- Pca2₁ HfO2 with 12.5% Ti on the cation sites, (111)-oriented film at 0% epitaxial strain, biaxial, one Hf28Ti4O64 special quasirandom structure, uniform switching through the Pbcm phase, oxygen ions passing through the cation planes: r²SCAN (remark: not checked against measurements) ferroelectric switching barrier 150.6 meV per formula unit, energy of the switched state relative to the initial state, with the dopant sites unchanged 0.0 meV per formula unit, Psp (half the switching charge along c) 72.7 μC cm⁻²
- 4H-CSi (No. 186), defect pair of antisite Si on the C sublattice and a substitutional F impurity at the C site, 4H polytype, charge 0, spin 1/2, on the quasi-cubic site of C and the quasi-cubic site of C, about C1 symmetry, nucleus: Si with 2 C at 1.88 to 1.91 Å and 2 Si at 2.21 to 2.45 Å, 3.21 Å from the atom with the most spin: r2SCAN on HSE06 geometries net spin within the atom's Voronoi cell 0.062 electrons
- gaseous Zn(SiCl3)Cl, name: chloro(trichlorosilyl)zinc: binary-encounter-Bethe (BEB) theory on G0W0 levels//ωB97X-D3(BJ) (remark: not checked against measurements) electron energy at the ionization cross section maximum 71 eV
- amorphous indium gallium zinc oxide with an atomic ratio of In:Ga:Zn = 5:1:3, O atom (bonded to 1 In, 1 Ga and 2 Zn; 2.78 Å from the defect) at an O vacancy holding two H (charge +2; as one H on metal and a hydroxyl; the missing O was bonded to 2 In, 1 Ga and 1 Zn; nearest metals In at 2.2 Å, Zn at 2.2 Å, In at 2.3 Å, Ga at 2.3 Å and In at 3.4 Å): LAK on r2SCAN geometries (remark: such values missed their lab check; a learned potential made the glass) nuclear quadrupole coupling constant C_Q of ¹⁷O -2.05 MHz
- amorphous indium gallium zinc oxide with an atomic ratio of In:Ga:Zn = 3:2:1, In atom (with a share of the trapped electrons; neighbours O at 2.14, 2.19, 2.20 and 2.29 Å; nearest metal Ga at 2.58 Å; 1.57 Å from the defect) at an O vacancy (charge 0; the missing O was bonded to 1 In, 2 Ga and 1 Zn; nearest metals In at 1.6 Å, Ga at 1.6 Å, Ga at 2.7 Å, Zn at 3.1 Å and Ga at 3.2 Å): HSE06 ΔSCF on r2SCAN geometries (remark: not checked against measurements; a learned potential made the glass; the structure isn't a minimum in HSE06) In 3d core-level shift (CLS) from the mean In binding energy in the pristine film -0.44 eV
- interstitial Sc atom in a-SiC:H with 42% H, Fermi energy at midgap: PBEsol on r2SCAN geometries (remark: not checked against measurements; the glass is a bond-switching model; no lower charge was tried; charge or spin leaves the guest in some cells) energetically favored charge state 0.00 e
- H2S/zb-ZnS(110) (one molecule per top-layer Zn, 1/3 dissociated into SH and H), gain peak (mostly the antisymmetric C-H stretch of CH3 bonded to Si) in the infrared difference spectrum (after less before, reacting groups only, field normal to the surface, 20 cm-1 line width) of the step S-H* + SiMe3(NMe2) → S-SiMe3* + HNMe2, cell covering 1.2 square nanometres: r2SCAN+rVV10 (remark: the product may have lower forms) harm. freq. 3095 cm^-1
- oxygen vacancy near the a-HfO2/a-Al2O3 interface, within a-Al2O3, 1.9 Å beyond interface 1, first shell of 3 Al: HSE (remark: one site in one model; this method missed its lab check) Fermi contact coupling of 27Al at the atom carrying the most spin, charge state +1 509.8 MHz
- 4H-SiC (space group P6₃mc) in which V replaces 2.78% of the C atoms (1.3×10²¹ cm⁻³), supercell with periodic neutral dopants, hexagonal site, 4 nearest-neighbour Si, lattice vectors of the undoped host (r2SCAN), site symmetry m, scalar-relativistic (no SOC): HSE06 on r2SCAN geometries (remark: not checked against measurements; another form is close in energy, and other methods may prefer it) calculated band center of the lowest spin-majority impurity band in the band gap, measured from the valence band maximum 0.31 eV, calculated bottom of the lowest majority-spin impurity band in the gap, above the valence band edge 0.22 eV, calculated top of the lowest majority-spin impurity-derived gap band above Ev 0.42 eV, occupation of the lowest majority-spin impurity-derived band between the VBM and CBM 100 %, PDOS weight on V of the lowest majority-spin in-gap impurity state 48 %, share on V's neighbours of the lowest majority-spin impurity band in the gap 19 %
- the reaction SiH3CH3* → CH3* + SiH3* on Si-terminated HfSi(210) (axes b < c < a): harmonic transition-state theory on rev-vdW-DF2 (remark: this method missed its lab check on barriers) base-10 logarithm of the forward reaction rate constant in s⁻¹ at 200 °C 1.0, base-10 logarithm of the forward reaction rate constant in s⁻¹ at 300 °C 3.0, base-10 logarithm of the forward reaction rate constant in s⁻¹ at 400 °C 4.4, log10 of the site-normalized backward rate constant in s⁻¹ at unit coverages, 300 °C 7.7, log10 of the fraction of gas-phase collisions with the surface that lead to reaction at 300 °C -2.9
- amorphous indium gallium zinc oxide with an atomic ratio of In:Ga:Zn = 1:2:1, O atom (bonded to 2 In, 1 Ga and 1 Zn; 2.60 Å from the defect) at an O vacancy holding two H (charge +2; as one H on metal and a hydroxyl; the missing O was bonded to 2 Ga and 1 Zn; nearest metals Ga at 1.7 Å, Zn at 2.1 Å, Ga at 2.9 Å, Ga at 3.1 Å and Zn at 3.3 Å): HSE06 on r2SCAN geometries (remark: such values missed their lab check; a learned potential made the glass; includes a lasting rearrangement of the glass) nuclear quadrupole coupling constant C_Q of ¹⁷O 3.78 MHz
- bare (110)-oriented RuAl surface, ordered monolayer of the alkyne C10H18 (R-C≡CH → RCC* + ½ H2, R = octyl), surface density 3.99 molecules per nm², 1 in each cell: optB88-vdW on rev-vdW-DF2 geometries (remark: not checked against measurements; r2SCAN+rVV10's magnetism here may be an artefact) ΔE_rxn per molecule (vs uncoated surface + gas, negative if favourable) -2.97 eV
- β-Si3N4(0001) with 6.0 NH2 and 6.0 NH per nm², band of the Mo-N stretch of N bonded to two C and Mo (mixed with the skeletal bend at C bonded to three C and N; the lower in wavenumber of 2 such; one mode per cell) at the reacting site after the step N-H* + Mo(NtBu)2(NMe2)2 → N-Mo(NtBu)2(NMe2)* + HNMe2, 1.5 nm² cell: r2SCAN+rVV10 (remark: the product may have lower forms; less sure, as it couples to atoms that were held) relative contribution of the named vibration to the band 20 %
- Co (Fm-3m), (132) surface, unreconstructed, vicinal to (111): LDA on rescaled PBEsol geometries (remark: not checked against measurements) WF 4.80 eV; vs expt.: Co (fcc, Fm-3m): work function 5 eV
- (0001)-oriented wurtzite Al0.67Sc0.33N between short-circuited titanium-terminated TiN(111) electrodes, 8 cation planes thick, ordered alloy with zigzag chains of the rarer cation, rock-salt TiN strained to fit the film, single domain, with Y in place of all the outermost cations at its top interface, polarized away from the top interface, planes counted from the interface that the polarization points away from: r2SCAN+rVV10 (remark: not checked against measurements; the electrode is strained by up to 5.6%) PDOS of cation plane 7 at the Fermi level 0.0053 per eV per cation, PDOS of cation plane 8 at the Fermi level 0.018 per eV per cation
- Au on W's site in amorphous Ni55W45, mean over sites: r²SCAN (remark: a learned potential made the glass) net atomic charge of Au from Bader analysis -0.86 e, Bader atomic volume of Au 18.5 Å3, Au magnetic moment 0 μ_B, shortest Au–X distance (X = any atom) 2.58 angstrom
- Cl-terminated α-cristobalite SiO2(101) (4.9 Cl/nm²), surface Cl atom (bonded to Al of the adsorbate; 0.6 Å above the adsorbate-free surface's top heavy atom) beside reacted AlMe2Cl (split into CH3AlCl2 (with Cl from the slab, on Cl) and CH3 (on Si)), surface concentration Γ = 0.61 nm⁻²: r2SCAN ΔSCF on r2SCAN+rVV10 geometries (remark: its lab check passed, but had no case like this; other products may be lower) EB(Cl 2p3/2) (adsorbate-free surface E_vac = 0, calibrated to one experimental line) 204.61 eV
- Ru(acac)2(CO)2 adsorbed on Ru(10-15) precovered with 8.9 H per nm², 1.69 nm² cell, acac: acetylacetonate: optB88-vdW//rev-vdW-DF2 (remark: the same calculation in rev-vdW-DF2 missed its lab check on clean surfaces; an adsorbed state may be short-lived; it binds differently on the clean surface) ΔΔE_ads vs. clean surface (positive = weaker binding) 1.07 eV
- acac(ads) + CH3CH2OH(ads) → Hacac(ads) + CH3CH2O(ads) on Cu(111), Hacac: acetylacetone (enol), acac: acetylacetonate: harmonic transition-state theory on r2SCAN+rVV10//rev-vdW-DF2 (remark: the same calculation in rev-vdW-DF2 missed its lab check on barriers; a lower minimum lies just before the saddle) log10 of the forward rate constant in s⁻¹ at 200 °C, per site at unit coverages 10.6, log10 of the forward rate constant in s⁻¹ at 300 °C, per site at unit coverages 10.7, log10 of the forward rate constant in s⁻¹ at 400 °C, per site at unit coverages 10.8
- amorphous In-Zn mixed oxide with a molar In-to-Zn ratio of 1:3, Zn atom (bonded to 5 O; 2.50 Å from the defect) at interstitial H (charge -1; as a hydroxyl; nearest metals Zn at 2.3 Å, Zn at 2.5 Å, Zn at 2.7 Å, In at 2.7 Å and In at 2.7 Å): LAK on r2SCAN geometries (remark: such values missed their lab check; a learned potential made the glass; it may ionize in a larger cell; metals trap two of the electrons, and in HSE06 such forms are almost never as stable as charge +1) C_Q (e²qQ/h) of ⁶⁷Zn -29.8 MHz
- m-O2Zr, defect pair of a substitutional Y impurity at the Zr site and a substitutional N impurity at the O site, ground-state configuration in each charge state: DD-r2SCAN (remark: the supercell may bias an open shell's anisotropy; not checked against measurements) lowest principal value of the elastic dipole tensor for q = +1, EF = E_VBM (positive = expansive) 7.6 eV, second-largest principal value of the elastic dipole tensor Pij at q = +1 with the Fermi level at the valence band edge (positive sign for expansion) 12.1 eV, P_max(q = +1, EF = E_VBM), largest eigenvalue of the elastic dipole tensor (positive = expansion) 17.6 eV
- hydroxylated wurtzite ZnO(0001), with 5.6 bridging OH per nm², reaction OH* + EtOH → OEt* + H2O (surface group's replacement), 1.08 nm² cell: r2SCAN+rVV10 (remark: the polar slab has an unscreened field; the saddle covers only a later part of the step) TS bond length r(Zn–O), longest of 3 bonds broken in the reaction 3.95 angstrom, lower bound on the imaginary mode frequency at the first-order saddle point 64 cm^-1
- gaseous Te(SH), name: (sulfanyl)tellurium: G0W0@ωB97X-D3(BJ)//ωB97X-D3(BJ) (remark: not checked against measurements) EB of occupied level 1 (numbered from the HOMO, degenerate levels grouped) 8.4 eV, EB of occupied level 2 (numbered from the HOMO, degenerate levels grouped) 8.7 eV, EB of occupied level 3 (numbered from the HOMO, degenerate levels grouped) 8.8 eV, EB of occupied level 4 (numbered from the HOMO, degenerate levels grouped) 10.5 eV, EB of occupied level 5 (numbered from the HOMO, degenerate levels grouped) 11.4 eV, EB of occupied level 6 (numbered from the HOMO, degenerate levels grouped) 11.7 eV
- HfZrO4 (Pc), Sc on Hf's site next to a vacancy of O, an ordered alloy, in its lowest form at each charge: r²SCAN (remark: not checked against measurements) relaxation volume for q = -1, EF at the VBM -1.3 Å3, relaxation volume in charge state -1 with the Fermi level at the conduction band minimum -3.4 Å3, linear strain dependence of the formation energy under in-plane biaxial tension on (001), defect charge -1, Fermi level pinned at the valence band edge 6 meV/%, dE_f/dε (uniaxial stress ∥ [100], tensile ε > 0, q = -1, EF = E_VBM) 28 meV/%